DFT results

r²SCAN predicts that Pd₅AuBi₄ (space group Immm, #71) has a lattice parameter a of 3.899 angstrom, a b-axis length of 8.723 angstrom, a unit-cell edge length c of 12.55 angstrom, a crystallographic density Dx of 12.18 g cm⁻³, an average nearest-neighbor distance of 2.805 angstrom and a min. Pd–1NN distance of 2.749 angstrom.
r²SCAN predicts that MnPt₂Co₃ (space group C2/m, #12) has a lattice parameter a of 8.365 angstrom, a b-axis length of 3.783 angstrom, a unit-cell edge length c of 5.281 angstrom, a crystallographic density Dx of 12.97 g cm⁻³, an average nearest-neighbor distance of 2.624 angstrom and a cell angle beta (conventional cell) of 107.7 °.